DFT results

## the aqueous cleavage of the Si-N bond of Si(OSi(OH)3)(OH)2-NHSiH3 (a cluster model of nitride with silica on it) by HO2⁻ (keeping its O-O bond), 3 further explicit waters, etchant at 1 mol/L, associative path
ωB97M-V/SMD//B3LYP-D4 results
remark: this method missed its lab check; the change with temperature is unreliable; ωB97M-V's Si-N barriers are far below those from measured etch rates
Gibbs free energy barrier at 80 °C (largest rise from the reactants or any preceding minimum): 41.8 kJ mol⁻¹
decadic logarithm of the Eyring–Polanyi rate per bond in s⁻¹ at 80 °C with etchant at 1 mol dm⁻³: 6.7

## aqueous cleavage of the Si-O bond of Si(OH)-O at a corner of the cube Si8O12, whose other corners bear H (a cluster model of SiO2) by F⁻, 3 extra explicit H2O, [etchant] = 1 M, associative pathway
ωB97M-V/SMD//B3LYP-D4 results
remark: this method missed its lab check; the change with temperature is unreliable
Gibbs free energy barrier at 80 °C (largest rise from the reactants or any preceding minimum): 74.2 kJ mol⁻¹
decadic logarithm of the Eyring–Polanyi rate per bond in s⁻¹ at 80 °C with etchant at 1 mol dm⁻³: 1.9